Calculated properties

compound & case & theory & remark & lg(k$_{des}$/s⁻¹), molecular desorption, T = 150 °C & lg(k$_{des}$/s⁻¹), molecular desorption, T = 250 °C & lg(k$_{des}$/s⁻¹), molecular desorption, T = 350 °C \\
\hline
methylated a-SiO$_2$ representing SiOCH, with surface densities of 2.8 nm⁻² for Si-CH$_3$ and 1.4 nm⁻² for OH & tricarbonyl(trimethylenemethane)ruthenium adsorbed on a full inhibitor layer of acetic acid (bound by AcOH + OH* → C2H3O2* + H2O; 0.7 per nm²), 1.45 nm² of surface per supercell & transition-state theory on optB88-vdW//r²SCAN+rVV10 & not checked against measurements; one patch of a glass that a learned potential made; the slab may have a lower form; with estimated vibrations & 10.8 & 12.1 & 13.0 \\